Formula & System & Method & Remark & Shortest bond length W-W [Å] & Longest bond length W-W [Å] & Bond length W-F (to the adsorbate) [Å] \\
\hline
bare W(110) surface & surface W atom (bonded to 10 W, and to F of the adsorbate; level with the adsorbate-free surface's top heavy atom; one of 4 alike) beside intact adsorbed MoF6, surface coverage 0.88 nm⁻² & r²SCAN+rVV10 & partly dissociated, with a bond stretched by over 18%; at best metastable, as a reacted form is lower & 2.69 & 3.29 & 2.14 \\